DFT results

Crystal	System	Functional	Remark	Result
fluorinated m-HfO2(-111) slab with F coverage of 18.3 nm⁻²	one impact of a neutral 25 eV Ar atom, incident at 30° from the normal, on a line that passes 1.02 Å from F 1.2 Å above the top and 1.97 Å from F 1.0 Å above the top, slab at 0 K, at the moment of the greatest force on the projectile	r²SCAN molecular dynamics	one trajectory, not a mean	force on the projectile 20.6 eV/Å; distance from the projectile to the nearest F atom 1.69 Å; depth of the projectile (below the host's highest atom, negative above it) -2.38 Å
initially bare Si(100), with buckled dimers (p(2×2)), after adding 13.5 F per nm²	one impact of a neutral 50 eV Ar atom, incident along the normal, on a line that passes 1.99 Å from F 0.9 Å above the top and 1.23 Å from F 0.2 Å below the top, slab at 0 K, at the moment of the greatest force on the projectile	r²SCAN molecular dynamics	one trajectory, not a mean	force on the projectile 23.9 eV/Å; distance from the projectile to the nearest F atom 1.62 Å; depth of the projectile (below the host's highest atom, negative above it) -0.44 Å; kinetic energy of the projectile 37.03 eV